Compound  Symmetry  System  Method  Remark  Work function [eV]
Fe$_{4}$Co$_{5}$(110) slab  I4/mmm, #139  11.9 Å slab  r²SCAN+rVV10  -  4.96
Mg3RhPt2In3  P-62m  (10-10) surface, 13.3 Å film  DFT-PBEsol  -  4.13
PuOsB$_{4}$(010) slab  Cmmm, #65  9.4 Å slab  DFT (LDA)  not the ground state  3.38
CuAl2-type iron digermanide(100) slab  -  5.8 Å slab  DFT-PBEsol  -  4.54
Ag$_{8}$Al$_{3}$(100) slab  C2/m, #12  8.8 Å slab  MS1  -  4.14
Ta3Ge2  P4/mbm  (100) surface, 6.8 Å film  DFT-HSE06  -  4.48
ScNiAl2  -  (001) film, about 13 Å thick, with Ga for the outermost Al  DFT (LDA)  -  4.45
CaAg2Sn  Pmmn  (001) surface, 10.6 Å film  v2-sregTM  -  3.39
VW3Cr4  P4/mmm  (110) surface, 8.4 Å film  DFT-r2SCAN  -  4.86
TaCo  Cmcm  (110) surface, 8.5 Å film  r²SCAN+SOC  -  4.17
SrPdP(100) slab  I4$_{1}$md, #109  10.5 Å slab  DFT (LDA)  -  2.95
La3CoAl3Sn2  P-62m  (10-10) surface, 6.4 Å film  HSE12s  -  3.57
Zr$_{8}$CN$_{2}$(010) slab  C2/m, #12  3.8 Å slab  MS-B86bl  -  3.17
In$_{3}$BiSe(100) slab  P2$_{1}$/m, #11  6.5 Å slab  PBEsol+D3(BJ)  -  4.10
Ga$_{8}$Sn(101) slab  I4/mmm, #139  8.0 Å slab  DFT (LDA)  -  4.27
Ti$_{2}$Cr(101) slab  I4/mmm, #139  14.5 Å slab  DFT (LDA)  -  3.46
Hf2Rh6C  Fm-3m  (111) surface, 9.2 Å film  DFT-r2SCAN  -  5.16
Ba$_{3}$Au$_{2}$Ge$_{4}$  -  (001)-oriented slab, about 9 Å thick, orientation given in the ordered crystal's axes, with strontium in place of the outermost barium  TM  -  3.61
CaPt$_{2}$GaSi(100) slab  P4/nmm, #129  8.3 Å slab  TM  -  3.94
ScHfIr$_{2}$(100) slab  I4/mmm, #139  8.8 Å slab  DFT-PBEsol  -  4.27
Sc$_{4}$ZrNi$_{5}$(101) slab  P4/mmm, #123  9.2 Å slab  DFT-PBEsol  -  3.80
TiRh$_{5}$Ga$_{4}$(110) slab  P4/mmm, #123  8.3 Å slab  DFT-r2SCAN  -  4.74
Sc$_{2}$PdCu$_{2}$  -  (110)-oriented slab, about 12 Å thick, orientation given in the ordered crystal's axes, with silver in place of the outermost copper  DFT-PBEsol  -  4.05
WAlO$_{4}$(100) slab  Cmmm, #65  6.3 Å slab  DFT-r2SCAN  -  7.05